First-principles data

According to r2SCAN meta-GGA, a (101̄1)-oriented surface of Ti₄Co₇Ge (No. 164) has a vacuum work function of 3.74 eV.
According to r2SCAN+rVV10, the (20-1) surface of Sc5Se5S3 (P21) has a vacuum work function of 5.90 eV.
According to r2SCAN+D4, a (100)-oriented surface of NbTeCl (No. 12) has a vacuum work function of 4.94 eV.
According to r2SCAN meta-GGA, a (101̄0)-oriented surface of TiTcSi (No. 189) has a vacuum work function of 4.27 eV.